Simulation summary

PBEsol ΔSCF on r²SCAN+rVV10 geometries gives a surface Ru atom (bonded to 9 Ru, and to Cl of the adsorbate; level with the adsorbate-free surface's top heavy atom; one of 7 alike) beside the adsorbed product of the step TiCl4 → TiCl3* + Cl* on Ru(0001) (clean surface) (areal coverage of 0.99 per square nanometer) (remark: its lab check passed, but had no case like this; the product may have lower forms) a core-level Ru 3d5/2 binding energy (from the Fermi level, calibrated to one measured line) of 279.72 eV and a core-level Ru 3d5/2 binding-energy shift (relative to the substrate's own line) of -0.27 eV.